DFT results

Formula & System & Functional & Remark & Result \\
\hline
amorphous In-Ga oxide (In:Ga = 2:1) & In atom (bonded to 6 O; 3.61 Å from the defect) at interstitial H (charge -1; as H on metal; nearest metals Ga at 1.6 Å, In at 2.1 Å, Ga at 3.0 Å, Ga at 3.1 Å and Ga at 3.4 Å) & HSE06 on r2SCAN geometries & such values missed their lab check, which had only other elements; a learned potential made the glass; usually not the lowest form at this charge & indium-115 quadrupolar coupling C_Q -187 MHz \\
a-InGaZnO (In:Ga:Zn = 3:2:1) & In atom (bonded to 5 O; 3.99 Å from the defect) at an O vacancy (charge 0; the missing O was bonded to 3 In and 1 Ga; nearest metals In at 1.9 Å, In at 2.1 Å, In at 2.4 Å, Ga at 2.4 Å and Ga at 3.7 Å) & HSE06 on r2SCAN geometries & such values missed their lab check, which had only other elements; a learned potential made the glass; it may ionize in a larger cell & indium-115 quadrupolar coupling C_Q 75 MHz \\
In-Zn-O in the amorphous phase (In:Zn at. ratio 5:1) & In atom (bonded to 6 O at 2.07 to 2.28 Å), defect-free, quenched sample 3 & r2SCAN with semicore states & such values missed their lab check, which had only other elements; a learned potential made the glass; the sign means little, as η is near 1 & indium-115 quadrupolar coupling C_Q 162 MHz \\
amorphous In2O3 & In atom (bonded to 5 O; to 6 O without the defect; 2.83 Å from the defect) at interstitial H (charge +1; as a hydroxyl; nearest metals In at 2.5 Å, In at 2.6 Å, In at 2.7 Å, In at 2.8 Å and In at 3.0 Å) & DFT (r2SCAN) & such values missed their lab check, which had only other elements; a learned potential made the glass & indium-115 quadrupolar coupling C_Q -363 MHz; quadrupolar asymmetry 0.22 \\
a-InGaZnO (In:Ga:Zn = 4:1:1) & In atom (bonded to 5 O; to 6 O without the defect; 2.43 Å from the defect) at an O vacancy (charge 0; the missing O was bonded to 2 In, 1 Ga and 1 Zn; nearest metals Zn at 1.7 Å, Ga at 1.7 Å, In at 2.4 Å, In at 2.4 Å and Ga at 3.3 Å) & HSE06 on r2SCAN geometries & such values missed their lab check, which had only other elements; a learned potential made the glass & indium-115 quadrupolar coupling C_Q 179 MHz \\
a-InGaZnO (In:Ga:Zn = 3:1:1) & In atom (bonded to 5 O at 2.08 to 2.21 Å), defect-free, quenched sample 8 & r2SCAN with semicore states & such values missed their lab check, which had only other elements; a learned potential made the glass & indium-115 quadrupolar coupling C_Q 314 MHz \\
In-Zn-O in the amorphous phase (In:Zn at. ratio 2:1) & In atom (bonded to 5 O at 2.04 to 2.15 Å), defect-free, quenched sample 8 & r2SCAN with semicore states & such values missed their lab check, which had only other elements; a learned potential made the glass & indium-115 quadrupolar coupling C_Q 262 MHz \\